Calculated properties

Q: What does r²SCAN give for a sheet of Sn3GeS4Se4?
A: The lattice constant a is 3.702 Å, the lattice constant b is 12.77 Å and the height between the outermost atoms is 3.326 Å.

Q: What does r²SCAN give for cubic PtAg$_{3}$ [Pm$\bar{3}$m, cubic]?
A: The lattice constant a is 4.052 Å.

Task: estimate the r²SCAN result for the $\mathrm{Co_{Ru}}$ defect in tetragonal YRuGa$_{5}$ [P4/mmm, tetragonal] (1 out of 4).
Answer: lattice constant a 4.259 Å, lattice constant c 6.851 Å, mean distance from the doped site to its 8 nearest neighbours 2.453 Å and change in volume per atom -1.424 %

Task: estimate the r²SCAN result for monoclinic CsSbF$_{4}$ [C2, monoclinic].
Answer: lattice constant a 8.091 Å, lattice constant b 4.978 Å and lattice constant c 6.868 Å

Q: What does r²SCAN give for the $\mathrm{Os_{Ru}}$ defect in cubic Ba$_{2}$MgRuO$_{6}$ [Fm$\bar{3}$m, cubic] (1 out of 4) (remark: not the ground state)?
A: The lattice constant a is 8.070 Å, the mean distance from the doped site to its 6 nearest neighbours is 1.870 Å and the change in volume per atom is 0.547 %.

Q: What does PBEsol give for a slab cut parallel to the (001) plane of Ca$_{3}$InGa (~8 Å thick ({110} of the parent tetragonal lattice))?
A: The lattice constant a is 5.271 Å, the lattice constant b is 20.54 Å, the mean distance to the nearest neighbour is 3.154 Å and the height between the outermost atoms is 5.389 Å.

Q: What does r²SCAN give for Ti substituting for Nb in NbNiB [P-62m] (1 in 9)?
A: The lattice constant a is 5.885 Å, the lattice constant c is 3.285 Å, the mean distance from the doped site to its 11 nearest neighbours is 2.525 Å and the change in volume per atom is -0.608 %.

Q: What does r²SCAN give for Ba2RuAlO6 [Fm-3m] (remark: not the ground state)?
A: The lattice constant a is 7.898 Å.

Task: estimate the r²SCAN result for tetragonal Ti$_{2}$Ir$_{6}$B [P4/mmm, tetragonal].
Answer: lattice constant a 3.996 Å and lattice constant c 7.787 Å

Task: estimate the r²SCAN result for Ni substituting for Cu in Cu3Zn [Pm-3m] (1 in 24).
Answer: lattice constant a 3.625 Å, mean distance from the doped site to its 12 nearest neighbours 2.550 Å and change in volume per atom -0.461 %

Q: What does r²SCAN give for Ti7VSi8 [Pmmm]?
A: The lattice constant a is 4.166 Å, the lattice constant b is 7.174 Å and the lattice constant c is 7.587 Å.

Q: What does r²SCAN give for the $\mathrm{As_{P}}$ defect in orthorhombic AlPO$_{4}$ [Cmcm, orthorhombic] (1 out of 8)?
A: The lattice constant a is 5.137 Å, the lattice constant b is 7.600 Å, the lattice constant c is 5.999 Å, the mean distance from the doped site to its 4 nearest neighbours is 1.674 Å and the change in volume per atom is 1.038 %.